First-principles data

HSE gives O substituting for F in CsHF (C2/m) (1 in 8) a substitution energy of 2.70 eV.

GAM predicts that Mo substituting for Pd (site 3 of 3) in vysotskite (PdS) (P42/m) (1 in 16) (remark: doubtful: it includes the strain energy of another functional's geometry) has a substitution energy of 1.22 eV.

DFT-LDA predicts that In on the Si site (In_Si) in Fe3Al2Si (P-3m1) (1 out of 9) (remark: doubtful: it includes the strain energy of another functional's geometry) has a substitution energy of 4.54 eV.

r²SCAN gives Pt on the Au site (Pt_Au) (next to 6 Au and 6 Cu) in Au7Cu2 (P-31m) (1 out of 21) (remark: doubtful) a substitution energy of -0.23 eV.

HSE gives Zn substituting for Cu (site 2 of 2) in CuBiO2 (P-1) (1 in 6) (remark: doubtful: it includes the strain energy of another functional's geometry) a substitution energy of 0.87 eV.

BEEF-vdW gives S substituting for As (site 2 of 2) in Ba2GeAs2 (P21/c) (1 in 16) (remark: doubtful: it includes the strain energy of another functional's geometry) a substitution energy of -0.87 eV.

GGA-PBEsol predicts that Y on the Ca site (Y_Ca) (next to 4 Ca and 12 Pt) in Ca3LaPt8 (Cm) (1 out of 9) has a substitution energy of -0.64 eV.

MS-B86bl gives Ag on the Mg site (Ag_Mg) in MgRh2Bi4 (R-3m) (1 out of 4) (remark: doubtful: it includes the strain energy of another functional's geometry) a substitution energy of 0.95 eV.

r²SCAN gives Ru on the Al site (Ru_Al) in delafossite silver aluminum oxide (R-3m) (1 out of 7) a substitution energy of 6.30 eV.

GGA-PBEsol predicts that Pd on the Pt site (Pd_Pt) (site 4 of 5) in Pt5Cu3 (P1) (1 out of 15) has a substitution energy of 0.02 eV.

r²SCAN gives Sr substituting for Ta in L12 TaCo3 (Pm-3m) (1 in 8) a substitution energy of 5.54 eV.

HSE predicts that Al on the Si site (Al_Si) (next to 4 Nb, 9 Si and 1 Ti) in TiNb2Si6 (C222) (1 out of 24) has a substitution energy of 0.34 eV.

GGA-PBEsol predicts that Mo on the vanadium site (Mo_V) in HfV6Ge6 (P6/mmm) (1 out of 18) (remark: doubtful) has a substitution energy of 0.58 eV.

GGA-PBEsol predicts that Bi on the Te site (Bi_Te) (site 4 of 5) in CdHg3ZnTe5 (R3m) (1 out of 20) has a substitution energy of 1.59 eV.

GGA-PBEsol predicts that In substituting for Sn in La3Y2Sn3 (P63/mcm) (1 in 12) has a substitution energy of 0.94 eV.

r²SCAN gives Si on the Sb site (Si_Sb) in KBaSb (F-43m) (1 out of 8) a substitution energy of 3.16 eV.